Computed values

compound; symmetry; system; theory; remark; result; experimental value
AlInN3Sc; P3m1; Pb_In defect, site fraction 1/4; DFT-LDA; -; "lattice constant a 3.116 Å; lattice constant c 7.652 Å; mean distance from the doped site to its 6 nearest neighbours 2.364 Å; change in volume per atom 2.425 %"; -
InSc2N3; Immm; (010) surface, 9.1 Å film; optB88-vdW; -; calculated smallest direct gap 1.407 eV; -
Mo3B2; P4/mbm; (100) surface, 12.1 Å film; r2SCAN meta-GGA; -; density of states within about 0.2 eV of the Fermi level 0.510 states/eV per atom; -
InGaP2; Cm; -; r2SCAN meta-GGA; -; "lattice constant a 13.50 Å; lattice constant b 3.987 Å; lattice constant c 11.44 Å; density 4.439 g/cm³; mean distance to the nearest neighbour 2.339 Å; β of the conventional cell 116.0 °"; -
antifluorite Li2Se; -; Cl_Se defect, site fraction 1/16; MS2; doubtful; "net spin moment of the cell 0.099 μB; largest spin moment on one atom 0.001 μB"; -
P2W(010) surface; Cmc21; film thickness 16.7 Å; PET-OMat-S (machine-learned potential); -; surface energy 1.24 J/m²; -
ordered In0.5Ga0.5Sb0.25P0.75; Fmm2; -; DFT (PBE); -; hole mass (harmonic mean over directions) 0.107 m_e; -
B20 RhSi; P213; (001) surface, 9.4 Å film; DFT (PBE); -; surface energy 1.37 J/m²; -
GaTh2(101) surface; I4/mcm; film thickness 9.1 Å; r2SCAN+D4; -; work function 3.13 eV; -
Pt2SiGe; Pmc21; (010) surface, 6.1 Å film; DFT (PBE); -; surface energy 1.57 J/m²; -
AlC2V; P63mc; -; DFT (PBEsol); -; volume 11.5 Å³ per atom; -
rhombohedral Bi(11-20) surface; R-3m; film thickness 9.0 Å; PBE+D3(BJ); -; work function 4.06 eV; Bi (rhombohedral, R-3m): work function 4.34 eV
NaAg2In3S6; C2/m; -; PW91; doubtful: it includes the strain energy of another functional's geometry; energy of mixing from NaInS2 and AgInS2 in the R-3m structure -4.159 meV/atom; -
Co6MoTi; P-6m2; V_Co[0] defect (site 1 of 2), 24 atoms per supercell; r2SCAN meta-GGA; -; density of states within about 0.4 eV of the Fermi level 1.006 states/eV per atom; -
NbO5V(010) surface; Cm; film thickness 3.7 Å; SCAN; -; ionization potential 7.22 eV; -
AgCl2Li; I41/amd; Hg_Ag defect, site fraction 1/8; DFT-LDA; -; "lattice constant a 5.246 Å; lattice constant c 10.59 Å; mean distance from the doped site to its 6 nearest neighbours 2.833 Å; change in volume per atom 2.536 %"; -
α-Zr; -; V_Zr[0] defect, 36-site supercell, all Δμ = 0 relative to the elemental phases; DFT (PBEsol); -; defect formation energy 2.12 eV; Zr (β (bcc), Im-3m): vacancy formation energy 1.75 eV
FeNi; -; (101) surface slab, t ≈ 8 Å, outermost Fe atoms replaced with Ru; DFT (PBE); -; net moment 1.12 μB per atom; -
ordered GaTe0.25Se0.25S0.5; -; Te_Se[0] defect in a sheet, 32 atoms per supercell; DFT (PBEsol); doubtful; electron affinity 4.17 eV; -
Mo2NiPt4Si5; Pm; Ge_Si defect (site 5 of 5), site fraction 1/10; r2SCAN meta-GGA; -; density of states within about 0.4 eV of the Fermi level 0.432 states/eV per atom; -
BiO4SSeY3; Amm2; -; TPSS; -; hole mass (harmonic mean over directions) 1.259 m_e; -
Al4GaInP6; P3m1; -; DFT (PBEsol); -; bulk modulus 83 GPa; -
LaOs2Si2(100) surface; I4/mmm; film thickness 6.3 Å; DFT (PBEsol); -; calculated band gap 0.00 eV; -
WMoS2Te2; P3m1; N substituting for S (next to 3 Mo), 1 in 8; rev-vdW-DF2; -; calculated gap between filled and empty levels 0.000 eV; -
NaSbO2; C2/c; neutral Sb vacancy, 32-atom cell, from the pure elements; DFT (PBEsol); doubtful: a reported test of magnetic order or of stability may not show what is said of it; defect formation energy 2.32 eV; -
KCaCO3F; P-6m2; Na substituting for K, 1 in 4; PBE+D3; doubtful: it includes the strain energy of another functional's geometry; substitution energy 0.44 eV; -
SnGeSi4N8; R3m; -; HSEsol; -; "calculated widest gap near the Fermi level 3.427 eV; calculated gap between filled and empty levels 3.427 eV"; -
AgCl; R-3m; O_Cl defect, +2.4% biaxial strain in the (111) plane, 1/16 doping; PBE+D3(BJ); -; substitution energy 1.83 eV; -
Co2HfSi2; I4/mmm; Ru_Co defect, site fraction 1/10; MACE-MPA-0 (machine-learned potential); -; substitution energy 0.25 eV; -
ordered SnSe0.5S0.5Te; -; free-standing 2D crystal; r2SCAN+D3(BJ); -; density of states within about 0.4 eV of the Fermi level 0.195 states/eV per atom; -
Ga3Pt2; P-3m1; Cd_Ga defect (6-fold site), with 3.7% cadmium; r2SCAN meta-GGA; -; density of states within about 0.4 eV of the Fermi level 0.220 states/eV per atom; -
Al6MoTi(010) surface; C2/m; film thickness 5.7 Å; DFT-LDA; doubtful: it includes the strain energy of another functional's geometry; surface energy 2.13 J/m²; -